Calculations on the (001) surface of BaSnO2 (barium tin oxide) (No. 14) (terminated by O over Ba2Sn2O2) with r2SCAN yield an E_CBM − ESS (lowest unoccupied surface state) of 0.44 eV and a tensile surface stress τ averaged over in-plane directions of 0.8 N/m.

Calculations on an O substitutional on Te in Ga2Te3 (gallium telluride) (No. 9) (4a site (0.13, 0.42, 0.36), most favorable growth conditions for the defect) with r²SCAN+rVV10 with HSE06 band edges yield a defect formation energy E^f for a mid-gap Fermi level of 1.16 eV.

With r2SCAN, we obtain for the (100) surface of Gd2RuB6 (gadolinium ruthenium boride) (No. 55) (terminated by Gd (out of GdB) over B and GdB and, on the other side, terminated by B over B (out of GdB) and B) an average surface energy of 2.62 J m-2 and an isotropic part of the mean tensile surface stress of 1.7 N/m.

With r²SCAN with HSE06 band edges, we obtain for a F substitutional on O in MgO5Se2 (No. 60) (crystallographic site 8d, x/a = 0.19, y/b = 0.21, z/c = 0.16) a number of unpaired electrons in the +1 charge state of 0.00, a number of unpaired electrons in the 0 charge state of 1 and a number of unpaired electrons in the -1 charge state of 0.00.

With r²SCAN+rVV10 with HSE06 band edges, we obtain for Cl on S's site in CsCuS4 (P212121) (site 4a at 0.18 0.9 0.1) an E(+1/0) - E_VBM of 0.74 eV, an E_CBM - E(+1/0) of 2.11 eV, an E(0/-1) - E_VBM of 1.40 eV and an E_CBM - E(0/-1) of 1.45 eV.

Calculations on the (100) surface of TaVO5 (tantalum vanadium oxide) (No. 62) (terminated by O over V) with r2SCAN yield an out-of-plane displacement of outer oxygen atoms (positive away from the slab centre) of -0.16 angstrom.

Calculations on Ag2F2O6Se2Zr(010) (No. 64) (terminated by AgO over Se, from the bulk band edges) with r2SCAN yield an EA of 2.57 eV.

Calculations on a missing Fe atom in arsenopyrite (AsFeS) with r²SCAN with HSE06 band edges (remark: further charges may be stable) yield an E(+1/0) - E_VBM of 0.74 eV, an E_CBM - E(+1/0) of 0.54 eV, an E(0/-1) - E_VBM of 0.89 eV and an E_CBM - E(0/-1) of 0.39 eV.

With r²SCAN with HSE06 band edges, we obtain for a missing Nb atom in half-Heusler NbRuSb (No. 216) an E(+1/-2) - E_VBM of 0.71 eV, an E_CBM - E(+1/-2) of 0.31 eV, an E(-2/-3) - E_VBM of 0.80 eV and an E_CBM - E(-2/-3) of 0.22 eV.

Calculations on H4Na2O6Te (No. 15) with r²SCAN+rVV10 yield an E above hull of 0.0 meV atom⁻¹, an E_coh of 3.79 eV per atom, a density of 3.48 g/cm3 and a formation energy per atom including spin-orbit coupling of -1.379 eV per atom.

With r²SCAN with HSE06 band edges, we obtain for a Mg substitutional on La in CuLaOS (No. 129) (optimal growth conditions for forming the defect) an E_f(q = 0, EF = E_VBM) of 1.67 eV and an E_f(q = -1, EF = E_VBM) of 1.71 eV.

Calculations on an In-on-Ba antisite defect in Ba2InGaO5 (barium indium gallium oxide) (No. 74) with HSE06 (remark: further charges may be stable) yield an E(+1/-1) - E_VBM of 2.11 eV and an E_CBM - E(+1/-1) of 0.79 eV.

With HSE06, we obtain for the (100) surface of Cs2Na3TlO4 (cesium sodium thallium oxide) (No. 14) (terminated by Na over Na and 2 Cs, from the bulk band edges) an ionization potential of 3.98 eV.

Calculations on interstitial Al (Al_i) diffusion in InAlP2 (indium aluminum phosphide) (No. 115) (ion charge: 3, path: the easiest) with r²SCAN on a learned potential's paths yield a diffusion energy barrier of 1.65 eV.

With HSE06, we obtain for the (101) surface of NbVO5 (niobium vanadium oxide) (No. 62) (terminated by half a plane of O over Nb, from the bulk band edges) an EA of 6.34 eV.

With r2SCAN, we obtain for the (11-20) surface of CuPt-ordered GaAlAs2 (R3m) (ending in GaAlAs2 over GaAlAs2, from the bulk band edges) an EA of 4.01 eV.

Calculations on the (01-12) surface of ZrCo3B2 (zirconium cobalt boride) (No. 166) (terminated by half a plane of Co over Zr) with r2SCAN yield a work function of 4.13 eV.

Calculations on the (100) surface of BiMnVO5 (bismuth manganese vanadium oxide) (No. 2) (terminated by BiO over O, from the bulk band edges) with HSE06 yield an ionization potential of 5.59 eV.

Calculations on a N-on-Ga antisite defect in InGa2N3 (indium gallium nitride) (No. 36) (atomic chemical potentials pinned by the products of host decomposition) with r²SCAN with HSE06 band edges yield an E_f(q = +2, EF = E_VBM) of 4.22 eV, an E_f(q = +1, EF = E_VBM) of 5.44 eV and an E_f(q = 0, EF = E_VBM) of 7.38 eV.

Calculations on CGeV3(010) (No. 63) (terminated by Ge over Ge and, on the other side, terminated by 2 V over V) with r2SCAN yield an average surface energy of 2.49 J m-2 and an isotropic part of the mean tensile surface stress of 2.2 N/m.

With r2SCAN, we obtain for the (100) surface of La3Ni4Ga2 intermetallic (No. 12) (terminated by half a plane of La over Ni) an out-of-plane displacement of outer lanthanum atoms (positive away from the slab centre) of -0.34 angstrom.

Calculations on Sc on Hf's site next to Y on Hf's site in HfO2 (Pca21) with HSE06 yield a net spin magnetic moment ms at defect charge -2 of 0 μB.

Calculations on a missing Te atom in Se2Te (No. 166) (optimal growth conditions for forming the defect) with r²SCAN+rVV10 with HSE06 band edges (remark: further charges may be stable) yield an E_f(q = +2, EF = E_VBM) of 0.82 eV, an E_f(q = 0, EF = E_VBM) of 1.22 eV, an E_f(q = -1, EF = E_VBM) of 1.82 eV, an E_f(q = -2, EF = E_VBM) of 2.02 eV and an E_f(q = -4, EF = E_VBM) of 2.68 eV.

With r2SCAN, we obtain for B1 AgCl(311) (terminated by half a plane of Ag over Cl, from the bulk band edges) an EA of 4.91 eV. As measured, AgCl (Fm-3m) has an electron affinity of 3 eV.

Calculations on the (0001) surface of rhombohedral graphite (C) (terminated by C over C) with r²SCAN+rVV10 yield an out-of-plane displacement of outer carbon atoms (positive away from the slab centre) of 0.00 angstrom.

With r2SCAN, we obtain for GeHfO6Sr2(100) (No. 123) (terminated by HfGeO4 over Sr2O2, from the bulk band edges) an EA of 3.51 eV.

With r²SCAN on a learned potential's paths, we obtain for interstitial Pd (Pd_i) diffusion in Sc2Pd3Sn2 intermetallic (No. 160) (path: the easiest) a diffusion energy barrier of 1.81 eV.

Calculations on a neutral missing Ba atom in Ba3Al2N4 (barium aluminum nitride) (No. 52) (Wyckoff 8e, x = 0.12, y = 0.16, z = 0.41, barium-rich growth conditions) with r2SCAN yield a formation energy of 3.63 eV.

Calculations on a missing Ga atom in Ga2MgS2Se2 (No. 166) (optimal growth conditions for forming the defect) with r²SCAN+rVV10 with HSE06 band edges (remark: further charges may be stable) yield a defect formation energy E^f for a mid-gap Fermi level of 1.89 eV.

Calculations on O vacancy in ZrOTe (P4/nmm) (in the growth that favours it most) with r²SCAN+rVV10 with HSE06 band edges (remark: further charges may be stable) yield an E_f(q = 0, EF = E_VBM) of 0.26 eV.

Calculations on a S substitutional on O in Au2O7Se2 (No. 32) (2a site at (0, 0, 0.69)) with HSE06 yield an E(+2/+1) - E_VBM of 0.49 eV, an E_CBM - E(+2/+1) of 2.51 eV, an E(+1/0) - E_VBM of 0.65 eV and an E_CBM - E(+1/0) of 2.35 eV.

With HSE06, we obtain for a N substitutional on S in KTaS5 (potassium tantalum sulfide) (No. 14) (at (0.11, 0.73, 0.74) on a 4e lattice site) an E(+1/0) - E_VBM of 0.56 eV, an E_CBM - E(+1/0) of 1.86 eV, an E(0/-1) - E_VBM of 0.96 eV and an E_CBM - E(0/-1) of 1.47 eV.